Computed values

harmonic transition-state theory on rev-vdW-DF2 predicts that the surface reaction H2(ad) → 2 H(ad) on Rh(111) with coadsorbed CH2CHCH2 (3.0 nm⁻²) (1.01 nm² of surface per periodic cell) (remark: this method missed its lab check on clean surfaces' barriers) has a log₁₀(k_−1/s⁻¹), reverse step, per site with θ = 1 for each reacting adsorbate, T = 300 °C of 7.5 and a log10 of the unblocked reaction probability per gas-surface encounter at 300 °C (no blocking by the layer) of 0.0.
RPBE//r²SCAN+rVV10 gives the reaction H* + H* → H2(g) (recombinative desorption) at neighbouring atoms of two dimers in one row (Si-H and Si-H) on H-covered Si(001)-2×1, with one Sb atom as the first atom's partner in its dimer (no hydrogen adsorbed on antimony, 2.36 nm^2 supercell) (remark: not checked against measurements) a reaction energy including product desorption of 2.10 eV, an energy of reaction to the adsorbed products (desorption not included) of 2.12 eV and an energy of desorption of the gaseous product of -0.02 eV.
GGA-PBEsol predicts that O atoms dispersed at random in the lattice interstices of VSi2 (vanadium disilicide) in P6222 (3.2 defects per 100 lattice sites) (remark: the interstitials may not be on their most stable site) has a volumetric mass density of 4.70 g/cm^3 and a ΔV/V0 vs. the defect-free crystal with equal site count (uncertainty ≥ 0.5 percentage points) of 2.4 %.
transition-state theory on ωB97M-V//r²SCAN+rVV10 gives diethyl disulfide adsorbed on a-Si3N4 with 4.3 NH2/nm² and 4.3 NH/nm² (1.16 nm² surface unit cell, gas-phase pressure of 10 Pa) (remark: not checked against measurements; one patch of a glass that a learned potential made; the slab has a lower form) a base-10 logarithm of the equilibrium fractional coverage of the intact adsorbate at 250 °C, without reactions of -6.1.
r²SCAN+rVV10 predicts that CO(ads) on clean Al(111) (molecular adsorption, coverage 0.91 nm⁻²) has a shortest bond from adsorbate C to surface Al of 2.01 Å and a largest-magnitude change in C-O bond length on adsorption (signed) of 0.017 Å.
LAK on r²SCAN geometries predicts that an In atom (bonded to 5 O; to 6 O without the defect; 2.36 Å from the defect) at an O vacancy (charge 0; the missing O was bonded to 1 In, 1 Ga and 1 Zn; nearest metals Zn at 1.3 Å, Ga at 2.0 Å, In at 2.4 Å, Ga at 3.2 Å and Ga at 3.5 Å) in a-InGaZnO4 cooled at a rate of 270 × 10¹² K/s (remark: such values missed their lab check, which had only other elements; a learned potential made the glass) has a ¹¹⁵In C_Q of 209 MHz.
r²SCAN predicts that P incorporated on the O sublattice (P_O) in Dy2O3 (dysprosia) in Ia-3 has a dNN(P–O) at q = +5 of 1.60 Å, a displacement of P from the lattice site in charge state +5 of 2.37 Å, a dNN(P–O) at q = +1 of 1.76 Å and a displacement of P from the lattice site in charge state +1 of 1.45 Å.
r²SCAN gives the recoil ejection of F from the surface of bare TiN(100) + 8.4 F/nm² (outward normal impulse on an outermost fluorine atom bound to 1 surface titanium atom, 0.71 nm² simulation cell at 0 K) an initial length of the F–Ti bond to the surface of 1.77 Å, a q_Bader of the kicked F (before the kick) of -0.59 e and a mean Bader charge ⟨q_Ti⟩ of its bonding partners before the recoil of 2.04 e.
LDA on r²SCAN+rVV10 geometries predicts that an isolated slab with 6 metal-atom layers built from bulk P42/nmc Hf0.5Zr0.5O2 in the (001) orientation (indexed using lattice parameters 3.6, 3.6 and 5.2 Å, alternating planes of hafnium and zirconium, uptake of 1 NH3 per 26 Å² cell on each face) (remark: not checked against measurements; the film left that phase as it relaxed, and what it became depends on the search; sensitive to the arrangement of H) has a magnitude of the vacuum-level offset between the two faces of 0.00 eV.
LC-ωPBE-D3(BJ)/SMD//B3LYP-D4 with no outer waters predicts that the ligand-exchange equilibrium [Bi(H2O)8]³⁺ + C3H3N2⁻ ⇄ [Bi(C3H4N2)(OH)(H2O)4]²⁺ + 3 H2O in aqueous medium (ligand, in any protonation state: pyrazole) (remark: the same calculation in ωB97M-V/SMD missed its lab check; the method's mean absolute error on like measurements is 8.8 log units) has a decadic logarithm of the complexation constant at 25 °C of 26.6.
PBEsol + dilute-defect thermodynamics with r²SCAN vibrations predicts that a Zr-on-Al antisite (Zr_Al) in Al3Zr4 in P6/mmm (remark: not checked against measurements) has a base-10 logarithm of the equilibrium number of defects per lattice site at 400 °C in the stoichiometric compound of -9.6, a log10 of the equilibrium defect concentration per lattice site at 400 °C with 0.2 at.% excess Al of -16.5 and a log10 of the equilibrium defect concentration per lattice site at 400 °C with 0.2 at.% excess Zr of -2.7.
r²SCAN ΔSCF on r²SCAN+rVV10 geometries predicts that a Cl atom (bonded to 3 F, and to O of the surface) of intact adsorbed ClF3 on amorphous HfO2 with a surface OH density of 6.7 nm⁻² (surface coverage 0.84 nm⁻²) (remark: not checked against measurements; one small patch, and a learned potential made the glass; at best metastable, as a reacted form is lower) has a Cl 2p3/2 initial-state shift vs. Cl bound to 3 F in ClF3(g) of -2.01 eV.
rev-vdW-DF2//r²SCAN+rVV10 predicts that the etch step (*Ge)2(*SiH)SiF + HF(g) → (*Ge)(*SiH)SiF2 + *GeH (HF breaking the Si-Ge back bond; Ge in place of two of the site's Si neighbours) on Si(100)-(2×1), with one H on each dimer atom (1.18 nm² cell) (remark: r2SCAN+rVV10 missed its lab check on barriers) has an energy barrier from the adsorbed state of 1.42 eV, a saddle-point energy relative to the separated reactants of 1.09 eV and a reverse reaction barrier of 1.72 eV.
optB88-vdW//rev-vdW-DF2 predicts that Ir(111) with adsorbed CCHCH2CC (remark: the same calculation in rev-vdW-DF2 missed its lab check) has a formation energy referenced to gas-phase CH4 and H2 of 5.30 eV.
r²SCAN-D4//PBE0-D3(BJ) predicts that the gas-phase reaction Al(CH2CHCH2)Cl2 → AlHCl2 + CH2CCH2 (remark: the same calculation in ωB97M-V missed its lab check on main-group barriers; a bond opens before this saddle, over an unknown barrier) has a one-step enthalpy of activation, 298 K of 175.1 kJ/mol.
HSE06 (partly with r²SCAN force constants) + T-matrix and Boltzmann transport predicts that Ca incorporated on the Si sublattice (Ca_Si) in 3C-silicon carbide (charge state +1, 3 unpaired electrons, free-carrier scattering neglected, defect concentration 1 × 10²⁰ cm⁻³) (remark: the same calculation in r2SCAN missed its lab check on dopants that give free carriers; the defect's scattering is probably a little low; leaves out scattering by the defect's spin or reorientation; from a small supercell, whose images affect the defect strongly) has a ⟨τph-def⁻¹⟩ at 2 THz of 87 ns⁻¹, a ⟨τph-def⁻¹⟩ at 3 THz of 28 ns⁻¹, a ⟨τph-def⁻¹⟩ at 4 THz of 140 ns⁻¹, a ⟨τph-def⁻¹⟩ at 6 THz of 53 ns⁻¹, a ⟨τph-def⁻¹⟩ at 8 THz of 91 ns⁻¹ and a ⟨τph-def⁻¹⟩ at 12 THz of 140 ns⁻¹.
rev-vdW-DF2 gives CH4* dissociation to CH3* + H* at the (111) surface of platinum a r(C···H) of the scissile bond in the transition structure of 1.48 Å, a magnitude of the TS imaginary frequency with the slab atoms held fixed of 926 1/cm, a net adsorbate charge at the transition state from Bader analysis of 0.16 e and a ZPE(TS) − ZPE(reactant state) of -0.11 eV.
HSE predicts that BaGa2H2 in P-3m1 (r²SCAN geometry) (remark: its Fermi surface is small, so slight doping could change this greatly) has an a-axis ρ₀λ figure of merit in the constant-mean-free-path approximation of 237 ×10⁻¹⁶ Ω m², a ρ₀λ product along c (constant mean free path approximation) of 336 ×10⁻¹⁶ Ω m² and a ρ0λ from the directionally averaged conductivity in the constant-mean-free-path approximation of 263 ×10⁻¹⁶ Ω m².
HISS predicts that a V_O+2H complex in a-InGaO (In:Ga = 3:1) (remark: a learned potential made the glass; not checked against measurements; in r2SCAN it would probably ionise first at some sites) has a site-to-site standard deviation of the lowest H hopping barrier, metal-to-metal hops, q = 0 of 0.30 eV.
HSE06-D3(BJ)//r²SCAN+rVV10 predicts that the reaction Zn* + 2 F* + 2 SiI4(g) → Zn vacancy + ZnI2(g) + 2 SiFI3(g) at a top Zn atom (originally bonded to 4 F and 1 O) on fluorinated wurtzite ZnO (10-10) surface with an F coverage of 11.9 nm⁻² (simulation cell with a 1.34 nm² cross-section parallel to the surface) (remark: r2SCAN+rVV10 missed its lab check on which materials etch; the surface is metastable, as it has a lower form) has an overall reaction energy per atom removed of -0.21 eV.
r²SCAN+rVV10 predicts that (0001)-oriented wurtzite ZnO between short-circuited nitrogen-terminated TaN(111) electrodes (tFE = 8 cation layers, B1-TaN strained to the FE lattice, abrupt monodomain model, layer 1 at the interface P points away from) (remark: not checked against measurements; an electrode reconstructed) has a layer-averaged cation Bader charge (cation layer 1) of 1.26 e, a layer-averaged cation Bader charge (cation layer 2) of 1.26 e, a layer-averaged cation Bader charge (cation layer 3) of 1.26 e, a layer-averaged cation Bader charge (cation layer 4) of 1.26 e, a layer-averaged cation Bader charge (cation layer 5) of 1.27 e and a layer-averaged cation Bader charge (cation layer 6) of 1.27 e.
r²SCAN gives Sr-substituted polar orthorhombic HfO2 with Sr on 3.12% of cation sites and 1.56% of the O sites vacant to compensate it (at zero stress, one Hf31SrO63 SQS realization, spatially uniform switching, roles of polar and spacer layers exchanged) (remark: not checked against measurements) an energy difference between the reversed and initial states at fixed dopant positions of 19.9 meV per formula unit and a spontaneous polarisation along c, taken as half the switched charge of 47.5 μC/cm².
r²SCAN ΔSCF gives an O atom (neighbours Ga at 1.84 Å (which has 4 O), Ga at 1.87 Å (4 O), Ga at 2.01 Å (5 O)) in amorphous Ga2O3 (defect-free, quenched sample 4) (remark: not checked against measurements; a learned potential made the glass) a ΔEB(O 1s) with respect to the pristine-film O average of 0.15 eV.
ωB97M-V without VV10//ωB97X-D3(BJ) predicts that gaseous Mo(CO)2(NH3) (name: amminedicarbonylmolybdenum) (remark: not checked against measurements; a ground state's spin is unsure) has an electronic contribution to the mean static polarizability of 12.9 Å³.
GGA-PBEsol gives polar orthorhombic (Pca21) HfO2 with Si on 6.25% of the cation sites ((111) film at -1% biaxial strain, one quasi-random Hf30Si2O64 cell, uniform polarization reversal with the polar and spacer layers swapping roles) (remark: not checked against measurements) an energy difference between the reversed and initial states at fixed dopant positions of 0.0 meV per formula unit and a spontaneous polarisation along c, taken as half the switched charge of 39.3 μC/cm².
PBEsol on r²SCAN geometries predicts that glide on (111) with slip vector 1/6[11-2] in GaAs (gallium(III) arsenide) in F-43m (glide set, p = 10×10²⁰ cm⁻³) (remark: not checked against measurements) has a γus (normal relaxation only) of 1041 mJ/m² and a generalized stacking fault energy (GSFE) at the end of the slip path, relaxed only normal to the fault plane of 46.1 mJ/m².
r²SCAN-D4/SMD//B3LYP-D4 gives the Si–N bond-breaking step in wet etching of silicon nitride by aqueous H3PO4 (SiF-NH at one corner of a Si4(NH)6 cage cluster, H at the others) (plus 3 explicit H2O, etchant conc. 1 M, proceeding associatively on a path other than the lowest found) (remark: this method missed its lab check; ωB97M-V's Si-N barriers are far below those from measured etch rates) a free energy of activation ΔG_act (25 °C, max. rise from reactants or any prior minimum) of 23.2 kJ/mol.
ωB97X-D3(BJ) predicts that gaseous Hacac⁺ (doublet, cation of: acetylacetone (enol)) has a shortest C–H bond length of 1.094 Å, a largest carbon–hydrogen bond length of 1.104 Å, a shortest carbon–carbon bond length of 1.460 Å, a longest C–C bond distance of 1.489 Å, a shortest C–O bond length of 1.237 Å and a largest carbon–oxygen bond length of 1.266 Å.
PBE0-D3(BJ)//ωB97X-D3(BJ) gives the gas-phase dissociative electron attachment e⁻ + Hf(OMe)4(PH3) → Hf(OMe)3(PH3)⁻ (as loosely held pieces) + OCH3 (remark: not checked against measurements) an Eth (thermochemical, 0 K) of 4.52 eV.
r²SCAN+rVV10 on rescaled PBEsol geometries gives the (111) surface of Al3Sc (L12 structure, unreconstructed) (remark: not checked against measurements) a specific surface energy of 1.5 J m-2.
HSE06 on r²SCAN geometries gives an O atom (bonded to 3 Ga; 3.94 Å from the defect) at an O vacancy holding two H (charge 0; as two H on metals; the missing O was bonded to 1 In and 3 Ga; nearest metals Ga at 2.1 Å, Ga at 2.1 Å, In at 2.3 Å, Ga at 2.8 Å and In at 3.5 Å) in amorphous In-Ga oxide (In:Ga = 1:5) (remark: such values missed their lab check; a learned potential made the glass) a ¹⁷O quadrupolar coupling constant C_Q of 5.65 MHz.
harmonic transition-state theory on RPBE//rev-vdW-DF2 predicts that CH2C(CH2)NCCH2* dissociation into CH2C(CH2)N* and CH2C* on the Al-terminated θ-CuAl2(001) surface (remark: the surface itself rearranges) has a base-10 logarithm of the forward reaction rate constant in s⁻¹ at 200 °C of 1.6, a base-10 logarithm of the forward reaction rate constant in s⁻¹ at 300 °C of 3.6, a base-10 logarithm of the forward reaction rate constant in s⁻¹ at 400 °C of 5.0 and a log₁₀(k_−1/s⁻¹), reverse step, per site with θ = 1 for each reacting adsorbate, T = 300 °C of -2.5.